Simulation summary

With DFT-LDA, we obtain for triclinic HfNbTaTiC4 in No. 2 (remark: doubtful: it includes the strain energy of another functional's geometry) an E_mix (ref. HfNbTi2C4 and HfNbTa2C4, both C2/m) of -16.96 meV/atom.